DFT results

Formula	Case	Method	Remark	Result
distorted cubic TaN(100), bare	reaction Hf(NMe2)4 → C8H23HfN4* + H* (by C-H scission, with the H going to the surface's N; Hf(NMe2)4 = tetrakis(dimethylamido)hafnium), 1.54 nm² cell	optB88-vdW//r²SCAN+rVV10	r2SCAN+rVV10 missed its lab check on barriers; a structure isn't fully relaxed; includes a rearrangement of the surface; its electronic state is in doubt; the ideal slab's distortion is peculiar to this cell	activation energy from the adsorbed state 1.37 eV
bare (110) face of tungsten	reaction [C6H5FN]* + MoCl5 → Cl* + [C6H5FN]MoCl4* at a full inhibitor layer of FC6H4NH2 (bound by FC6H4NH2 → C6H5NF* + ½ H2; 2.7 per nm²), 1.48 nm² cell	rev-vdW-DF2//r²SCAN+rVV10	not checked against measurements	energy of the adsorbed products relative to the separated reactants -1.53 eV
bare TiN(100)	Mo(CO)6 adsorbed on a full inhibitor layer of butyltrihydroxysilane (bound by Si(nBu)(OH)3 → SiC4H11O3* + ½ H2; 5.6 per nm²), less one molecule per cell,, 1.78 nm² cell, gas at 10 Pa	transition-state theory on r²SCAN+rVV10	not checked against measurements; its electronic state is in doubt; with estimated vibrations	log10 of the equilibrium site occupancy (fraction of sites) by the intact molecule at 250 °C, neglecting reactions -7.3
Co native oxide surface model: wurtzite CoO(0001), 5.7 OH/nm², all bridging	reaction Ru(acac)2(CO)2 → RuC12H14O6* (in which the surface's O-H bond parts; Ru(acac)2(CO)2 = bis(acetylacetonato)dicarbonylruthenium), 1.40 nm² cell	optB88-vdW//r²SCAN+rVV10	r2SCAN+rVV10 missed its lab check on barriers; this method nearly closes the oxide's gap	transition-state energy relative to the separated reactants -0.26 eV
amorphous Al2O3 with 7.2 OH per 100 Å² of surface	bis(acetylacetonato)dioxomolybdenum adsorbed on a full inhibitor layer of bis(dimethylamino)dimethylsilane (bound by SiMe2(NMe2)2 + H* → SiC4H12N* + C2H7N; 1.8 per nm²), less one molecule per cell,, 1.11 nm² cell	transition-state theory on ωB97M-V//r²SCAN+rVV10	not checked against measurements; crowded by its periodic images; one patch of a glass that a learned potential made; the slab has a lower form; with estimated vibrations	Arrhenius activation energy for molecular desorption (250 °C) 2.01 eV; log10(k_des/s⁻¹) for molecular desorption at 150 °C -2.5; log10(k_des/s⁻¹) for molecular desorption at 250 °C 2.1; log10(k_des/s⁻¹) for molecular desorption at 350 °C 5.2
bare Pt(111)	reaction Hf(MeCp)2Me(OMe) → C14H19HfO* + H* (by C-H scission; Hf(MeCp)2Me(OMe) = methoxo(methyl)bis(methylcyclopentadienyl)hafnium), 1.07 nm² cell, gas at 10 Pa	transition-state theory on optB88-vdW//r²SCAN+rVV10	r2SCAN+rVV10 missed its lab check on sticking probabilities; its electronic state is in doubt; with estimated vibrations	log10 of the first-order rate constant for reaction of the adsorbed species, in s⁻¹, at 250 °C 3.6
(101)-oriented α-cristobalite SiO2 with single ≡Si–OH groups at a surface concentration of 4.9 nm⁻²	reaction O-H* + Hf(MeCp)2Me(OMe) → O-Hf(MeCp)2(OMe)* + CH4 (Hf(MeCp)2Me(OMe) = methoxo(methyl)bis(methylcyclopentadienyl)hafnium), 1.63 nm² cell, gas at 10 Pa	transition-state theory on rev-vdW-DF2//r²SCAN+rVV10	this method missed its lab check on sticking probabilities; an upper limit; with estimated vibrations	log10 of the first-order rate constant for reaction of the adsorbed species, in s⁻¹, at 250 °C 2.6
bare Cu(100)	reaction Hf(NMe2)4 → Hf(NMe2)3* + NMe2* (Hf(NMe2)4 = tetrakis(dimethylamido)hafnium) at a full inhibitor layer of butanethiol (bound by BuSH → C4H9S* + ½ H2; 5.9 per nm²), 1.01 nm² cell	rev-vdW-DF2//r²SCAN+rVV10	not checked against measurements; a surface atom is drawn up, over an unknown barrier; from a constrained structure, not a true saddle; its electronic state is in doubt	transition-state energy relative to the separated reactants 3.12 eV; activation energy from the adsorbed state 3.73 eV
wurtzite ZnO(0001) surface hydroxylated with 5.6 OH/nm² at bridging sites	reaction MoF6 → MoF5* + F*, 1.08 nm² cell	rev-vdW-DF2//r²SCAN+rVV10	r2SCAN+rVV10 missed its lab check on barriers; includes a rearrangement of the surface; other bonds change too; the polar slab has an unscreened field	activation energy from the adsorbed state 0.20 eV
Si(100)-2×1 fully covered by H–Si–Si–OH dimers with the same orientation along the row	bis(cyclopentadienyl)ruthenium adsorbed, 1.18 nm² cell, gas at 10 Pa	transition-state theory on ωB97M-V//r²SCAN+rVV10	not checked against measurements	log10 of the equilibrium site occupancy (fraction of sites) by the intact molecule at 250 °C, neglecting reactions -4.8
(2×2)-O/Ru(0001) with 1/4 ML of O at hcp sites	HfCl4 adsorbed on a full inhibitor layer of (dimethylamino)trimethylsilane (bound by SiMe3(NMe2) → SiC3H9* + C2H6N*; 1.1 per nm²), less one molecule per cell,, 1.76 nm² cell	transition-state theory on rev-vdW-DF2//r²SCAN+rVV10	not checked against measurements; with estimated vibrations	Arrhenius activation energy for molecular desorption (250 °C) 2.44 eV; log10(k_des/s⁻¹) for molecular desorption at 150 °C -11.8; log10(k_des/s⁻¹) for molecular desorption at 250 °C -6.3; log10(k_des/s⁻¹) for molecular desorption at 350 °C -2.5
amorphous MoO3, OH coverage 4.1 nm⁻² (native MoOx model)	HfCl4 adsorbed on a full inhibitor layer of pyridine (bound by pyridine → C5H4N* + H*; 2.0 per nm²), 1.46 nm² cell, gas at 10 Pa	transition-state theory on HSE06-D3(BJ)//r²SCAN+rVV10	not checked against measurements; its electronic state is in doubt; one patch of a glass that a learned potential made; with estimated vibrations	log10 of the equilibrium site occupancy (fraction of sites) by the intact molecule at 250 °C, neglecting reactions 0.0